With mBJ, we obtain for In3AlP2As2 in Cmm2 an electron effective mass of 0.12 m_e. With SevenNet-l3i5 (machine-learned potential), we obtain for TaNbZn6 in Pmm2 an energy of mixing from TaZn3 and NbZn3 in the P-6m2 structure of -1.398 meV/atom. Calculations on a (110)-oriented film of Ti₃W₂Zn (about 9 Å thick, with V for the outermost Ti) with r2SCAN (remark: doubtful) yield a magnetic moment of 0.2 μB/atom. With LDA+SOC, we obtain for a (0001)-oriented surface of hexagonal close-packed tin (21.3 Å film) a density of states within about 0.2 eV of the Fermi level of 0.596 states/eV per atom. Calculations on a 2D sheet of monoclinic CoTeI in P2₁/m (2 layers) with r2SCAN+rVV10 yield a computed band gap of 0.8 eV. Calculations on Cu substituting for Co in La3CoSn in Pm-3m (1 in 8) with HISS yield a density of states within about 0.4 eV of the Fermi level of 0.454 states/eV per atom. Calculations on a (100)-oriented surface of orthorhombic strontium peroxide (SrO₂) in Immm (10.5 Å film) with r2SCAN yield a surface energy of 0.9 J/m2. With HSE06, we obtain for a F_O center (next to 2 Sn and 2 Zn) in monoclinic Zn₄HfSnO₈ in P2/m (1 in 16) a substitution energy of 0.9 eV. With rMS-RPBEl, we obtain for an Oᵢ× center in hexagonal Mg₃PtPd₂Zn₃ in P-62m (27-atom cell) a density of states within about 0.4 eV of the Fermi level of 0.297 states/eV per atom. Calculations on an In_P× center (site 5 of 6) in trigonal InGaAl₄P₆ in P3m1 (36-atom cell) with TASK yield a largest spin moment on one atom of 0.415 μB. Calculations on a Ge_O center (site 1 of 3) in γ-trititanium pentoxide (1 in 20) with PBEsol (remark: doubtful: the average over energy may be far from the value at the Fermi level itself, and can even change the other way) yield a density of states within about 0.4 eV of the Fermi level of 0.625 states/eV per atom. Calculations on orthorhombic MgZrCo in Cmcm with PBEsol yield a density of states within about 0.2 eV of the Fermi level of 0.701 states/eV per atom, a shear modulus (Hill average) of 36.08 GPa, a Young's modulus (Hill average) of 93.26 GPa, a Poisson's ratio (Hill average) of 0.292, a longitudinal speed of sound in a polycrystal of 4.792 km/s and a transverse speed of sound in a polycrystal of 2.595 km/s. With r2SCAN, we obtain for RbScGaF7 in Amm2 a shear modulus (Hill average) of 37.81 GPa, a Young's modulus (Hill average) of 99.84 GPa, a Poisson's ratio (Hill average) of 0.320, a longitudinal speed of sound in a polycrystal of 5.901 km/s, a transverse speed of sound in a polycrystal of 3.035 km/s and an elastic Debye temperature of 425.2 K. Calculations on a (11-20)-oriented surface of hexagonal Zr₄InC₂S in P-6m2 (6.7 Å film) with HISS yield a work function of 3.1 eV. Calculations on a Br_N center in pyrite-type palladium pernitride (1 in 32) with r2SCAN (remark: doubtful) yield a substitution energy of 2.5 eV. Calculations on a v_Te× center (site 3 of 4) in rhombohedral CdZn₅Te₆ in R3 (24-atom cell, from the pure elements) with PET-MAD-S 1.6 (machine-learned potential) yield a formation energy of 3.4 eV. Calculations on the (11-20) surface of RbNbCl6 in R-3m (4.8 Å film) with HSE12s yield a computed smallest direct gap of 3.700 eV. With BLYP, we obtain for tetragonal Co₂HfSi₂ in I4/mmm a density of states within about 0.4 eV of the Fermi level of 0.548 states/eV per atom. Calculations on monoclinic ZrPd₆Au₂ in C2/m with EAM (force field) yield a bulk modulus of 159 GPa. With PBEsol, we obtain for MgCd3Se4 in P-43m a Poisson's ratio (Hill average) of 0.363, a longitudinal speed of sound in a polycrystal of 3.758 km/s, a transverse speed of sound in a polycrystal of 1.741 km/s and an elastic Debye temperature of 192.9 K. Calculations on monoclinic CdMg₂Zn₂O₅ in C2 with MACE-MPA-0 (machine-learned potential) yield a shear modulus (Hill average) of 35.99 GPa, a Young's modulus (Hill average) of 97.13 GPa, a highest zone-centre vibration of the computed cell of 497.2 cm⁻¹, an energy of mixing from CdZn4O5 and CdMg4O5 in the I-4 structure of -6.156 meV/atom, a Poisson's ratio (Hill average) of 0.349 and a longitudinal speed of sound in a polycrystal of 5.738 km/s. Calculations on orthorhombic V₂Al₂B in Amm2 with r2SCAN yield a mean distance from Al to its 2 nearest neighbours of 2.414 Å. Calculations on an O_C center (site 1 of 2) in trigonal Nb₄WC₂N₃ in P3m1 (1 in 8) with r2SCAN yield a lattice constant a of 2.963 Å, a lattice constant c of 14.38 Å, a mean distance from the doped site to its 6 nearest neighbours of 2.265 Å and a change in volume per atom of -0.281 %. With RS-DDH, we obtain for monoclinic lead titanate (PbTiO₃) in C2/c a computed widest gap near the Fermi level of 4.400 eV and a computed gap between filled and empty levels of 4.400 eV.